At the HSE06 on r2SCAN geometries level, an O atom (bonded to 1 In, 1 Ga and 1 Zn; 2.56 Å from the defect) at an O vacancy holding one H (charge -1; as H on metal; the missing O was bonded to 2 In, 1 Ga and 1 Zn; nearest metals Zn at 1.7 Å, Ga at 1.7 Å, In at 2.0 Å, In at 2.3 Å and Zn at 3.2 Å) in amorphous InGaZnO₄ cooled from the melt at 3 K/ps (remark: such values missed their lab check; a learned potential made the glass; it may ionize in a larger cell; metals trap two of the electrons, and in HSE06 such forms are almost never as stable as charge +1) shows a ¹⁷O quadrupolar coupling constant C_Q of 5.05 MHz.